r2SCAN with HSE06 band edges run on Ge (germanium), point defect Si_{i} (remark: a charge may not be stable; a lower state may be missing; this method missed its lab check) finished: maximum stable charge state = 2 e, q_min (lowest stable charge state) = 0.00 e
HSE run on InP (indium(III) phosphide), point defect As_{i} (remark: a lower state may be missing; a charge may not be stable; a further charge may be stable; this method missed its lab check) finished: maximum stable charge state = 3 e
DD-RSH-CAM run on Ta3N5 (Cmcm), Ni on Ta's site, on the 8f site with 6 N neighbours at a mean 2.09 Å (remark: a further charge may be stable; this method missed its lab check) finished: maximum stable charge state = 0.00 e, q_min (lowest stable charge state) = -3 e
DD-RSH-CAM run on 2H-molybdenum diselenide, point defect Ni_{i} (remark: a lower state may be missing; a further charge may be stable; this method missed its lab check) finished: maximum stable charge state = 2 e, q_min (lowest stable charge state) = 0.00 e
HSE run on CaF2 (calcium fluoride) (Fm-3m), point defect H_{i} finished: maximum stable charge state = 1 e, q_min (lowest stable charge state) = -1 e
r2SCAN with HSE06 band edges run on HfO2 (Pca21), Se on O's site, on the 4a site with 3 Hf + 1 O neighbours at a mean 2.21 Å (remark: a further charge may be stable) finished: maximum stable charge state = 4 e, q_min (lowest stable charge state) = 0.00 e
DD-RSH-CAM run on gamma-InSe (R3m), interstitial Na (remark: a lower state may be missing; this method missed its lab check) finished: maximum stable charge state = 1 e, q_min (lowest stable charge state) = 0.00 e
HSE run on isolated Cl adatom on a free-standing β-As monolayer finished: highest stable charge state = 1 e, q_min (stable charge states) = -1 e
DD-RSH-CAM run on 2H-MoS2 (P63/mmc), Cr on Mo's site (remark: this method missed its lab check) finished: maximum stable charge state = 0.00 e, q_min (lowest stable charge state) = -1 e
DD-RSH-CAM run on wurtzite BeO (P63mc), Si on Be's site (remark: a further charge may be stable) finished: maximum stable charge state = 2 e, q_min (lowest stable charge state) = -4 e
HSE run on In4AsP3 (P-43m), point defect Sn_{P}, ordered alloy (remark: not checked against measurements) finished: maximum stable charge state = 1 e, q_min (lowest stable charge state) = -1 e
r2SCAN with HSE06 band edges run on α-AlF3 (R-3c), Sn on Al's site (remark: this method missed its lab check) finished: maximum stable charge state = 1 e, q_min (lowest stable charge state) = -1 e
HSE run on gallium aluminum nitride GaAl7N8 (Cm), point defect Ti_{i}, ordered alloy (remark: a lower state may be missing; a further charge may be stable; this method missed its lab check) finished: maximum stable charge state = 4 e, q_min (lowest stable charge state) = -2 e
DD-RSH-CAM run on B-tantalum(V) oxide, point defect Pt_{i} (remark: a lower state may be missing; a further charge may be stable; the carriers may be the host's own; a charge may not be stable; this method missed its lab check) finished: maximum stable charge state = 6 e
HSE run on ZnInGaO4 (R3m), Ir on Zn's site (remark: a further charge may be stable) finished: maximum stable charge state = 3 e, q_min (lowest stable charge state) = 0.00 e
HSE run on monoclinic ZrO2 (P21/c), interstitial Ag (remark: a further charge may be stable; a lower state may be missing; this method missed its lab check) finished: maximum stable charge state = 3 e, q_min (lowest stable charge state) = -1 e
HSE run on zinc blende silicon carbide, point defect Sc_{Si} (remark: a further charge may be stable; not checked against measurements) finished: maximum stable charge state = 0.00 e, q_min (lowest stable charge state) = -1 e
HSE run on wurtzite CdS (P63mc), Ag on Cd's site (remark: a lower state may be missing; a further charge may be stable) finished: maximum stable charge state = 0.00 e, q_min (lowest stable charge state) = -1 e
HSE run on low quartz (silicon dioxide), point defect H_{i} finished: maximum stable charge state = 1 e, q_min (lowest stable charge state) = -1 e
r2SCAN+rVV10 with HSE06 band edges run on ZnTe (F-43m), Li on Zn's site (remark: this method missed its lab check) finished: maximum stable charge state = 0.00 e, q_min (lowest stable charge state) = -1 e
HSE run on corundum-type gallia, point defect K_{i} (remark: a lower state may be missing; this method missed its lab check) finished: maximum stable charge state = 1 e, q_min (lowest stable charge state) = 0.00 e
DD-RSH-CAM run on zinc blende GeSi, point defect Li_{i} (remark: a lower state may be missing; this method missed its lab check) finished: maximum stable charge state = 1 e, q_min (lowest stable charge state) = 0.00 e
HSE run on GaSb (gallium antimonide), point defect As_{i} (remark: a lower state may be missing; this method missed its lab check) finished: maximum stable charge state = 1 e, q_min (lowest stable charge state) = -1 e
HSE run on C (Fd-3m), Ni on C's site (remark: a charge may not be stable; this method missed its lab check) finished: maximum stable charge state = 2 e
r2SCAN with HSE06 band edges run on rutile (titania), point defect Ta_{Ti} (remark: a further charge may be stable; this method missed its lab check) finished: maximum stable charge state = 1 e, q_min (lowest stable charge state) = 0.00 e
r2SCAN with HSE06 band edges run on rutile stannic oxide (P4_2/mnm), point defect As_{O} (remark: a further charge may be stable; this method missed its lab check) finished: maximum stable charge state = 5 e
r2SCAN with HSE06 band edges run on GaP (gallium(III) phosphide), point defect Mo_{Ga} finished: maximum stable charge state = 1 e, q_min (lowest stable charge state) = -1 e
r2SCAN with HSE06 band edges run on zinc blende boron phosphide, point defect Sn_{P} (remark: a further charge may be stable; this method missed its lab check) finished: maximum stable charge state = 0.00 e, q_min (lowest stable charge state) = -1 e
DD-RSH-CAM run on cadmoselite (cadmium selenide), point defect Ti_{Cd} (remark: this method missed its lab check) finished: maximum stable charge state = 2 e, q_min (lowest stable charge state) = 0.00 e
r2SCAN with HSE06 band edges run on CuAu-ordered AlGaAs2, point defect Cu_{i}, ordered alloy (remark: a lower state may be missing) finished: maximum stable charge state = 1 e, q_min (lowest stable charge state) = 0.00 e
r2SCAN with HSE06 band edges run on HfZrO4 (Cmmm), As on Zr's site (remark: this method missed its lab check) finished: maximum stable charge state = 1 e, q_min (lowest stable charge state) = -1 e
DD-RSH-CAM run on B20 ruthenium monosilicide, point defect B_{Si} (remark: this method missed its lab check) finished: maximum stable charge state = 0.00 e, q_min (lowest stable charge state) = -1 e